Simulation summary

hexagonal VSiC2 (P63mc, hexagonal); PBEsol; V/N 10.8 A^3/atom